Simulation summary

| Crystal | Case | Method | Remark | s-electron gain inside the atomic sphere vs. the same atom with no defect |
|---|---|---|---|---|
| amorphous In-Ga-Zn-O (In:Ga:Zn = 3:2:1) | In atom (with a share of the trapped electrons; neighbours O at 2.13, 2.20, 2.23, 2.23 and 2.42 Å; nearest metal Ga at 3.07 Å; 1.98 Å from the defect) at an O vacancy (charge 0; the missing O was bonded to 3 In and 1 Ga; nearest metals Ga at 1.6 Å, In at 2.0 Å, In at 2.6 Å, In at 2.6 Å and In at 3.6 Å) | r2SCAN meta-GGA | a learned potential made the glass | 0.06 |
| amorphous Ga-Zn-O with Ga:Zn = 5:1 | Ga atom (with a share of the trapped electrons; neighbours O at 1.84, 1.86 and 1.89 Å; nearest metal Ga at 2.83 Å; 1.71 Å from the defect) at an O vacancy (charge 0; the missing O was bonded to 2 Ga and 1 Zn; nearest metals Zn at 1.6 Å, Ga at 1.7 Å, Ga at 1.7 Å, Ga at 3.2 Å and Ga at 3.7 Å) | r2SCAN meta-GGA | a learned potential made the glass | 0.04 |